HSE06 on r²SCAN geometries gives an In atom (neighbours O at 2.11, 2.13, 2.13, 2.16 and 2.21 Å; nearest metal Zn at 3.02 Å; 6.9 Å from the defect) at an O vacancy holding one H (charge 0; as H on metal; the missing O was bonded to 2 Ga and 1 Zn; nearest metals Ga at 1.8 Å, Ga at 1.8 Å, In at 3.0 Å, Zn at 3.1 Å and Zn at 4.0 Å) in InGaZnO4 in a low-density amorphous state at 5.24 g/cm³ (remark: a learned potential made the glass; this form is never the stable one in HSE06) a l = 0 component of the spin population in the atom's PAW augmentation sphere of 0.001 electrons, an on-site p spin magnetisation within the PAW radius of 0.000 electrons and a net spin of d character in the atom's projector augmented-wave sphere of 0.000 electrons.